Pb2SnTiO6 (P4mm); r2SCAN meta-GGA; theoretical min. direct gap: 2.481 eV
silver sesquioxide (#43), +2.4% uniaxial strain along [001], other dimensions held; HSE06@PBE; theoretical min. direct gap: 1.858 eV